LAK ΔSCF on r2SCAN geometries gives a Zn atom (neighbours O at 2.03, 2.04, 2.21 and 2.40 Å; H at 1.58 Å; nearest metal Zn at 2.68 Å; 1.58 Å from the defect) at two interstitial H from a split H2 (charge 0; as one H on metal and a hydroxyl; the metals nearest to either H are Zn at 1.6 Å, In at 2.7 Å, In at 2.8 Å, Zn at 2.8 Å and In at 3.1 Å) in a-In–Ga–Zn–O with cation ratio In:Ga:Zn = 2:1:2 (remark: not checked against measurements; a learned potential made the glass) a core-electron binding energy shift ΔCEBE of Zn 2p from the Zn mean in the defect-free film of 0.20 eV. LAK ΔSCF on r2SCAN geometries predicts that a Zn atom (neighbours O at 1.95, 2.09, 2.14 and 2.46 Å; H at 1.67 Å; nearest metal Zn at 2.88 Å; 1.67 Å from the defect) at an O vacancy holding one H (charge +1; as H on metal; the missing O was bonded to 1 Ga and 2 Zn; nearest metals Zn at 1.7 Å, Zn at 2.0 Å, Ga at 2.9 Å, Ga at 3.0 Å and Ga at 3.4 Å) in non-crystalline Ga-Zn oxide of metal composition Ga:Zn = 1:1 (remark: not checked against measurements; a learned potential made the glass; without the cell's charged background, about 0.2 eV higher per unit of positive charge) has a core-electron binding energy shift ΔCEBE of Zn 2p from the Zn mean in the defect-free film of 0.55 eV. r2SCAN ΔSCF on HSE06 geometries gives a Zn atom (bonded to 4 O at 1.90 to 2.05 Å; 3.6 Å from the defect's centre; 1.2 Å into the amorphous HfO2 from the interface) at an O vacancy (charge 0; 2.4 Å into the amorphous InGaZnO4 from the interface) in a stack of amorphous HfO2 on an amorphous InGaZnO4 substrate (remark: atoms' shifts narrowly missed their lab check; one small model of the interface; includes a wider rearrangement of the stack; atoms move off their sites) a defect-induced shift in the Zn 2p binding energy of the same atom of 0.12 eV. LAK ΔSCF on r2SCAN geometries predicts that a Zn atom (neighbours O at 1.92, 1.93, 1.97 and 1.99 Å; nearest metal Zn at 2.90 Å; 2.46 Å from the defect) at interstitial H (charge +1; as a hydroxyl; nearest metals Zn at 2.4 Å, Zn at 2.5 Å, Zn at 2.5 Å, Zn at 2.7 Å and In at 3.2 Å) in a-In–Ga–Zn–O with cation ratio In:Ga:Zn = 1:1:4 (remark: not checked against measurements; a learned potential made the glass; without the cell's charged background, about 0.2 eV higher per unit of positive charge) has a core-electron binding energy shift ΔCEBE of Zn 2p from the Zn mean in the defect-free film of 0.08 eV. r2SCAN ΔSCF predicts that a Zn atom (neighbours O at 1.94, 1.95, 1.97 and 2.05 Å; nearest metal Zn at 2.74 Å) in non-crystalline Ga-Zn oxide of metal composition Ga:Zn = 1:2 (defect-free, quenched sample 5) (remark: not checked against measurements; a learned potential made the glass) has a core-electron binding energy shift ΔCEBE of Zn 2p from the Zn mean in the defect-free film of 0.20 eV. r2SCAN ΔSCF gives a Zn atom (with a share of the trapped electrons; neighbours O at 1.92 and 1.94 Å; nearest metal In at 2.69 Å; 1.75 Å from the defect) at an O vacancy (charge 0; the missing O was bonded to 1 In and 3 Zn; nearest metals Zn at 1.7 Å, In at 2.4 Å, Zn at 2.4 Å, Zn at 2.7 Å and Zn at 3.0 Å) in non-crystalline In-Zn oxide of metal composition In:Zn = 1:2 (remark: not checked against measurements; a learned potential made the glass) a core-electron binding energy shift ΔCEBE of Zn 2p from the Zn mean in the defect-free film of 0.44 eV. LAK ΔSCF on r2SCAN geometries predicts that a Zn atom (neighbours O at 1.90, 1.91 and 2.00 Å; nearest metal Zn at 3.03 Å; 2.76 Å from the defect) at an O vacancy (charge +2; the missing O was bonded to 3 In and 1 Zn; nearest metals In at 2.3 Å, In at 2.4 Å, In at 2.7 Å, Zn at 2.8 Å and Zn at 3.2 Å) in non-crystalline In-Zn oxide of metal composition In:Zn = 1:5 (remark: not checked against measurements; a learned potential made the glass; without the cell's charged background, about 0.2 eV higher per unit of positive charge) has a core-electron binding energy shift ΔCEBE of Zn 2p from the Zn mean in the defect-free film of 0.99 eV. HSE06 ΔSCF on r2SCAN geometries predicts that a Zn atom (neighbours O at 1.95, 1.97, 2.01 and 2.02 Å; nearest metal Zn at 3.01 Å; 2.14 Å from the defect) at an O vacancy (charge +2; the missing O was bonded to 1 In and 2 Zn; nearest metals Zn at 2.0 Å, Zn at 2.1 Å, In at 2.3 Å, Zn at 3.2 Å and In at 3.6 Å) in non-crystalline In-Zn oxide of metal composition In:Zn = 5:1 (remark: not checked against measurements; a learned potential made the glass; without the cell's charged background, about 0.2 eV higher per unit of positive charge) has a core-electron binding energy shift ΔCEBE of Zn 2p from the Zn mean in the defect-free film of 0.57 eV. HSE06 ΔSCF on r2SCAN geometries gives a Zn atom (neighbours O at 1.91, 1.96, 1.98 and 2.18 Å; nearest metal Ga at 2.78 Å; 3.26 Å from the defect) at an O vacancy (charge +2; the missing O was bonded to 1 In, 1 Ga and 2 Zn; nearest metals Zn at 1.5 Å, Ga at 2.3 Å, In at 2.4 Å, Ga at 3.2 Å and Zn at 3.3 Å) in amorphous InGaZnO4 of low density (5.53 g/cm³) (remark: not checked against measurements; a learned potential made the glass; without the cell's charged background, about 0.2 eV higher per unit of positive charge) a core-electron binding energy shift ΔCEBE of Zn 2p from the Zn mean in the defect-free film of -0.22 eV. HSE06 ΔSCF on r2SCAN geometries gives a Zn atom (neighbours O at 1.93, 1.95, 2.08, 2.20 and 2.39 Å; nearest metal Zn at 2.95 Å; 2.58 Å from the defect) at interstitial H (charge +1; as a hydroxyl; nearest metals Zn at 2.6 Å, Ga at 2.8 Å, In at 2.8 Å, In at 2.8 Å and Ga at 2.9 Å) in amorphous In-Ga-Zn oxide (In:Ga:Zn = 2:1:3) (remark: not checked against measurements; a learned potential made the glass; includes a lasting rearrangement of the glass; without the cell's charged background, about 0.2 eV higher per unit of positive charge) a core-electron binding energy shift ΔCEBE of Zn 2p from the Zn mean in the defect-free film of 0.00 eV. HSE06 ΔSCF on r2SCAN geometries gives a Zn atom (neighbours O at 1.88, 1.93, 2.07 and 2.08 Å; nearest metal Ga at 2.85 Å; 2.22 Å from the defect) at an O vacancy (charge +2; the missing O was bonded to 1 In, 2 Ga and 1 Zn; nearest metals Ga at 1.9 Å, Zn at 2.2 Å, In at 2.3 Å, Ga at 2.4 Å and Ga at 3.5 Å) in a-In–Ga–Zn–O with cation ratio In:Ga:Zn = 1:4:1 (remark: not checked against measurements; a learned potential made the glass; includes a lasting rearrangement of the glass; without the cell's charged background, about 0.2 eV higher per unit of positive charge) a core-electron binding energy shift ΔCEBE of Zn 2p from the Zn mean in the defect-free film of 0.16 eV. HSE06 ΔSCF on r2SCAN geometries gives a Zn atom (neighbours O at 1.91, 1.95 and 2.04 Å; H at 1.60 Å; nearest metal In at 2.86 Å; 1.6 Å from the defect) at an O vacancy holding one H (charge -1; as H on metal; the missing O was bonded to 3 In and 1 Zn; nearest metals Zn at 1.7 Å, In at 1.9 Å, In at 2.7 Å, Zn at 3.1 Å and In at 3.2 Å) in amorphous In-Ga-Zn oxide (In:Ga:Zn = 5:1:6) (remark: not checked against measurements; a learned potential made the glass; metals trap two of the electrons, and in HSE06 such forms are almost never as stable as charge +1; without the cell's charged background, about 0.2 eV higher per unit of positive charge) a core-electron binding energy shift ΔCEBE of Zn 2p from the Zn mean in the defect-free film of 0.44 eV. r2SCAN ΔSCF on HSE06 geometries predicts that a Zn atom (bonded to 3 O at 1.92 to 2.04 Å and 1 S at 2.26 Å; bonded to the added S; 1.6 Å into the amorphous InGaZn4O7 from the interface) at an O vacancy with added S (charge 0; 0.1 Å into the amorphous Al2O3 from the interface) in a stack of amorphous Al2O3 on amorphous InGaZn4O7 (remark: atoms' shifts narrowly missed their lab check; one small model of the interface; includes a wider rearrangement of the stack) has a Zn 2p binding energy shift relative to the average inside the defect-free amorphous InGaZn4O7 of 0.28 eV. LAK ΔSCF on r2SCAN geometries gives a Zn atom (with a share of the trapped electrons; neighbours O at 1.93, 2.04 and 2.06 Å; nearest metal Ga at 2.53 Å; 1.64 Å from the defect) at an O vacancy (charge 0; the missing O was bonded to 1 Ga and 3 Zn; nearest metals Ga at 1.6 Å, Zn at 1.6 Å, Zn at 2.1 Å, Zn at 2.4 Å and Ga at 3.4 Å) in a-In–Ga–Zn–O with cation ratio In:Ga:Zn = 1:3:6 (remark: not checked against measurements; a learned potential made the glass) a core-electron binding energy shift ΔCEBE of Zn 2p from the Zn mean in the defect-free film of 0.01 eV. r2SCAN ΔSCF predicts that a Zn atom (neighbours O at 1.97, 1.97 and 2.03 Å; H at 1.61 Å; nearest metal Zn at 2.76 Å; 1.61 Å from the defect) at interstitial H (charge -1; as H on metal; nearest metals Zn at 1.6 Å, Zn at 1.7 Å, Ga at 3.3 Å, Zn at 3.4 Å and Zn at 3.5 Å) in non-crystalline Ga-Zn oxide of metal composition Ga:Zn = 1:5 (remark: not checked against measurements; a learned potential made the glass; usually not the lowest form at this charge; includes a lasting rearrangement of the glass; without the cell's charged background, about 0.2 eV higher per unit of positive charge) has a core-electron binding energy shift ΔCEBE of Zn 2p from the Zn mean in the defect-free film of 0.11 eV.